First-principles data

HfTi5N6 (P-1), +1.2% biaxial strain parallel to (100) by DFT-PBE (remark: doubtful: it relaxed to a cell whose proportions differ from the given one's by over 8%) → D(E) averaged from about 0.4 eV below to about 0.4 eV above E_F 0.416 states/eV per atom, strain energy 5.240 meV/atom, avg. in-plane stress (+ = tension) 6.723 GPa
CoNi3Si8 (Pm-3m) by optB88-vdW (remark: doubtful) → D(E) averaged from about 0.4 eV below to about 0.4 eV above E_F 0.169 states/eV per atom
Pt2SSe3 (P2/m), -3% uniaxial strain along [010] by optB88-vdW (remark: doubtful: the average over energy may be far from the value at the Fermi level itself, and can even change the other way) → D(E) averaged from about 0.4 eV below to about 0.4 eV above E_F 0.222 states/eV per atom
SbB5P6 (Amm2) by GFN1-xTB (tight binding) → D(E) averaged from about 0.4 eV below to about 0.4 eV above E_F 0.231 states/eV per atom
WCo2Al (Fm-3m), non-spin-polarized by SCAN (remark: doubtful) → D(E) averaged from about 0.4 eV below to about 0.4 eV above E_F 1.247 states/eV per atom
CoPt2Ni3Si6 (P4mm), +0.5% biaxial strain parallel to (001) by LDA (VWN) → D(E) averaged from about 0.4 eV below to about 0.4 eV above E_F 0.289 states/eV per atom
YInGaAs3 (C2/m) by DFT-PBEsol → D(E) averaged from about 0.4 eV below to about 0.4 eV above E_F 0.388 states/eV per atom
In6GaSb7 (R3m), +1.6% biaxial strain in the (0001) plane, other dimensions held by revPBE (remark: doubtful) → D(E) averaged from about 0.4 eV below to about 0.4 eV above E_F 0.051 states/eV per atom
CaPdCoSb2 (I-4m2), lattice fixed to that of CaPdCoAs2 by DFT-r2SCAN → D(E) averaged from about 0.4 eV below to about 0.4 eV above E_F 0.417 states/eV per atom, maximum local spin moment 1.298 μB
Ru2PtAg (P3m1), 4 GPa by DFT-r2SCAN → D(E) averaged from about 0.4 eV below to about 0.4 eV above E_F 0.652 states/eV per atom
Sr4RuIrO8 (C2/m), -3% biaxial strain in the (010) plane by DFT-r2SCAN → D(E) averaged from about 0.4 eV below to about 0.4 eV above E_F 0.301 states/eV per atom, spin polarisation in the vicinity of the Fermi level 6.62 %
Ti2Pd3 (Cmcm) by rVV10 (remark: doubtful: the average over energy may be far from the value at the Fermi level itself, and can even change the other way) → D(E) averaged from about 0.4 eV below to about 0.4 eV above E_F 0.927 states/eV per atom